Calculated properties

HSE06 hybrid DFT predicts that Ca2BeWN4 (I-4) has a calculated band gap of 3.83 eV. r2SCAN meta-GGA gives YH3 (P63) a formation energy of -0.71 eV per atom. When YH3 (hexagonal, P-3c1) is measured, the formation enthalpy is -265.7 kJ/mol, or -0.6884 eV/atom (298 K). r2SCAN meta-GGA predicts that Tm3Pd4Ge4 (Immm) has a density of 10.19 g/cm³, an energy above competing phases of -13 meV/atom and a states at Fermi level of 0.57 per eV per atom. r2SCAN meta-GGA predicts that CsRh4Zn2As2 (P4/mmm) has a formation energy of -0.52 eV per atom. r2SCAN meta-GGA predicts that TlCr$_{4}$VS$_{8}$ (Cm, monoclinic) (remark: the magnetic order is undecided) has a net magnetic moment of 0.00 μB per atom. r2SCAN meta-GGA predicts that LiBeN (I$\bar{4}$, tetragonal) has a calculated band gap of 3.43 eV. r2SCAN meta-GGA predicts that Cd3AsBr3 (P-4m2, #115) has a calculated band gap of 0.00 eV. r2SCAN meta-GGA gives Rh$_{8}$Cu$_{3}$Ga$_{5}$ (Pm$\bar{3}$m, cubic) a net magnetic moment of 0.00 μB per atom. HSE06 hybrid DFT predicts that LiSmO2 (C2/m) (remark: 4f levels left out) has a calculated band gap of 3.79 eV. r2SCAN meta-GGA gives BaAgP$_{7}$ (P2$_{1}$, monoclinic) a volume of 25.7 Å³ per atom. r2SCAN meta-GGA gives Ti$_{4}$Co$_{2}$N (Fd$\bar{3}$m, cubic) a net magnetic moment of 0.00 μB per atom. r2SCAN+D4 predicts that LuTeF$_{7}$ (P42$_{1}$2, tetragonal) has a density of 5.87 g/cm³ and an energy above competing phases of 67 meV/atom.